First-principles data

Compound & Symmetry & expt. & Functional & Result \\
\hline
ilmenite-type MgNaCl$_3$ & - & - & r²SCAN+rVV10 & density 2.29 g/cm³; energy above competing phases 5 meV/atom; cohesive energy 3.57 eV/atom \\
Bi$_2$PdNaCs & Cmcm & - & r²SCAN+rVV10 & density 6.84 g/cm³; energy above competing phases 14 meV/atom; cohesive energy 2.73 eV/atom \\
BiRhHf & F$\bar{4}$3m & - & r2SCAN & density 12.55 g/cm³; energy above competing phases -106 meV/atom; cohesive energy 5.43 eV/atom \\
PrKTe$_2$ & R$\bar{3}$m & - & PBE & density 4.67 g/cm³; energy above competing phases -112 meV/atom \\
SrBaI$_3$ & P3m1 & - & r²SCAN+rVV10 & density 4.77 g/cm³; energy above competing phases 34 meV/atom; cohesive energy 3.51 eV/atom \\
Sr2FeHfO6 & I-4c2 & - & r²SCAN+U & density 6.66 g/cm³; energy above competing phases 17 meV/atom \\
Au$_2$NaKS$_4$ & P4/m & - & r2SCAN & density 5.22 g/cm³; cohesive energy 3.21 eV/atom \\
Fe$_3$Li$_5$S$_6$ & Cm & - & r2SCAN & density 2.63 g/cm³; energy above competing phases 19 meV/atom; cohesive energy 3.89 eV/atom \\
RuLiO$_2$ & Pnnm & - & r2SCAN & density 6.70 g/cm³; energy above competing phases 93 meV/atom; cohesive energy 4.81 eV/atom; states at Fermi level 0.37 per eV per atom \\
VPuO$_4$ & I4$_1$/amd & - & r²SCAN+U & density 6.97 g/cm³; energy above competing phases 15 meV/atom \\
Tl2Cu2SiSe4 & C2 & - & r²SCAN+rVV10 & density 7.15 g/cm³; energy above competing phases 24 meV/atom; cohesive energy 3.58 eV/atom \\
Na$_2$Mg(SO$_3$)$_2$·2H$_2$O & P$\bar{1}$ & - & r²SCAN+rVV10 & density 2.35 g/cm³; energy above competing phases 55 meV/atom; cohesive energy 4.15 eV/atom \\
AgAuF8 & C2/c & - & PBE & density 4.66 g/cm³; energy above competing phases 0 meV/atom; cohesive energy 2.39 eV/atom \\
Fe$_2$Mn$_2$Ba$_3$O$_8$ & P1 & - & r2SCAN & density 4.89 g/cm³; cohesive energy 5.23 eV/atom \\
Ir$_2$Co$_2$Fe & R$\bar{3}$m & - & r2SCAN & density 14.66 g/cm³; cohesive energy 5.69 eV/atom; states at Fermi level 0.76 per eV per atom \\
FeAsO$_4$ & P2$_1$/c & FeAsO4 (monoclinic, P21/c): density 4.32 g/cm³ (single crystal, specific gravity) & r²SCAN+U & density 5.52 g/cm³; energy above competing phases 23 meV/atom \\
CuSi$_2$P$_3$ & Imm2 & - & r2SCAN & density 3.30 g/cm³; energy above competing phases -95 meV/atom; cohesive energy 4.17 eV/atom \\
HgPbCs$_2$Cl$_6$ & Fm$\bar{3}$m & - & r²SCAN+rVV10 & density 4.56 g/cm³; energy above competing phases 13 meV/atom; cohesive energy 2.98 eV/atom \\
Na$_3$SbSe$_3$ & Pm$\bar{3}$m & - & r²SCAN+rVV10 & density 3.73 g/cm³; energy above competing phases 115 meV/atom; cohesive energy 2.92 eV/atom; states at Fermi level 0.01 per eV per atom \\
GaW$_4$ & R$\bar{3}$m & - & r2SCAN & density 17.11 g/cm³; energy above competing phases 130 meV/atom; cohesive energy 6.83 eV/atom; states at Fermi level 0.43 per eV per atom \\
Fe$_2$SbO$_6$ & C2 & - & r²SCAN+U & density 5.70 g/cm³ \\
TcCrF$_6$ & R$\bar{3}$ & - & r²SCAN+U & density 4.43 g/cm³; energy above competing phases 40 meV/atom; states at Fermi level 0.06 per eV per atom \\
Cs3NiO2(O2)2 & C2 & - & r²SCAN+U & density 3.35 g/cm³; energy above competing phases 47 meV/atom \\
VKO$_3$ & Pnma & VKO3 (orthorhombic, Pbcm): density 2.848 g/cm³ (calculated from measured cell, X-ray density) & r2SCAN & density 2.88 g/cm³; energy above competing phases 20 meV/atom; cohesive energy 5.33 eV/atom \\